Computed values

| Formula | Case | Functional | Remark | Result |
|---|---|---|---|---|
| α-cristobalite SiO2(101) with 4.9 Q3 silanols (single Si-OH) per nm² | reaction O-HfCl(OH)2* + H2O → O-Hf(OH)3* + HCl (co-reactant's ligand exchange; following O-H* + HfCl4 → O-HfCl3* + HCl and then O-HfCl3* + H2O → O-HfCl2(OH)* + HCl and then O-HfCl2(OH)* + H2O → O-HfCl(OH)2* + HCl; the grafted Hf is bonded to one O and one OH of the surface), in-plane supercell area 1.63 nm² | transition-state theory on ωB97M-V//r2SCAN+rVV10 | r2SCAN+rVV10 missed its lab check on barriers; the products lie above the transition state; the saddle may be that of another motion | common logarithm of the barrier-crossing frequency per free site, in s⁻¹, from the gas at 1 Torr and 100 °C 1.0; common logarithm of the barrier-crossing frequency per free site, in s⁻¹, from the gas at 1 Torr and 200 °C 1.3; common logarithm of the barrier-crossing frequency per free site, in s⁻¹, from the gas at 1 Torr and 300 °C 1.6; common logarithm of the barrier-crossing frequency per free site, in s⁻¹, from the gas at 1 Torr and 400 °C 1.8; lg(k/s⁻¹), adsorbed state → TS, at 100 °C 1.5; lg(k/s⁻¹), adsorbed state → TS, at 200 °C 3.8 |
| Si(100)-(2×1), with one H on each dimer atom | etch step (*O)(*Si)(*SiH)SiF + HF(g) → (*Si)(*SiH)SiF2···*OH (HF adding across the Si-O back bond; O inserted in one of its back bonds), 1.18 nm² cell | transition-state theory on rev-vdW-DF2//r2SCAN+rVV10 | r2SCAN+rVV10 missed its lab check on barriers | log10 of the elementary-step rate per free surface site in s⁻¹ from the gas at p = 1 Torr and T = 25 °C -8.2; log10 of the elementary-step rate per free surface site in s⁻¹ from the gas at p = 1 Torr and T = 250 °C -3.5; log10 of the elementary-step rate per free surface site in s⁻¹ from the gas at p = 1 Torr and T = 600 °C -1.0; log₁₀[k(25 °C)/s⁻¹] for reaction from the adsorbed complex -4.7; log₁₀[k(250 °C)/s⁻¹] for reaction from the adsorbed complex 2.4; log₁₀[k(600 °C)/s⁻¹] for reaction from the adsorbed complex 6.2 |
| Si0.5Ge0.5(100) surface with OH on the Si atom and H on the Ge atom of every dimer, on alternating sides of the dimer row | etch step (*Ge)2(*GeH)Si(OH) + HCl(g) → (*Ge)2(*GeH)SiCl + H2O(g) (HCl replacing OH), cleavage of the 1.66 Å bond of the Si initially coordinated by O at 1.66 Å and Ge at 2.39, 2.39 and 2.46 Å, cell area 1.22 nm² | transition-state theory on RPBE//r2SCAN+rVV10 | r2SCAN+rVV10 missed its lab check on barriers; one random arrangement of the alloy | log10 of the elementary-step rate per free surface site in s⁻¹ from the gas at p = 1 Torr and T = 25 °C -13.4; log10 of the elementary-step rate per free surface site in s⁻¹ from the gas at p = 1 Torr and T = 250 °C -6.6; log10 of the elementary-step rate per free surface site in s⁻¹ from the gas at p = 1 Torr and T = 600 °C -3.0 |
| β-Si3N4(0001) terminated with 6.0 NH2/nm² and 6.0 NH/nm² | etch step (*N)2(*NH)SiF + CH2F2(g) → (*N)2SiF2 + *NH(CH2F) (CH2F2 breaking the Si-N back bond (to *NH)), 1.50 nm² slab cell | transition-state theory on RPBE//r2SCAN+rVV10 | r2SCAN+rVV10 missed its lab check on barriers | log10 of the gas-surface reaction rate per open site in s⁻¹ at 1 Torr and 25 °C, gas phase as the initial state -79.5; log10 of the gas-surface reaction rate per open site in s⁻¹ at 1 Torr and 250 °C, gas phase as the initial state -45.2; log10 of the gas-surface reaction rate per open site in s⁻¹ at 1 Torr and 600 °C, gas phase as the initial state -26.7 |
| Ge(100)-(2×1), with one H on each dimer atom | reaction Ge-H* + WF6 → Ge-WF5* + HF (ligand exchange on a hydrogen-ended surface), 1.28 nm² cell | transition-state theory on RPBE//r2SCAN+rVV10 | not checked against measurements | common logarithm of the barrier-crossing frequency per free site, in s⁻¹, from the gas at 1 Torr and 100 °C -25.7; common logarithm of the barrier-crossing frequency per free site, in s⁻¹, from the gas at 1 Torr and 200 °C -20.0; common logarithm of the barrier-crossing frequency per free site, in s⁻¹, from the gas at 1 Torr and 300 °C -16.2; common logarithm of the barrier-crossing frequency per free site, in s⁻¹, from the gas at 1 Torr and 400 °C -13.5 |